Sc2MnMoO6 [R3] / r2SCAN+rVV10 / net magnetic moment μ 0.70 μ_B/atom
ordered In0.4Ga0.6P0.4Sb0.6 [R3m] / PET-MAD-S 1.6 (machine-learned potential) / formation enthalpy -0.24 eV atom⁻¹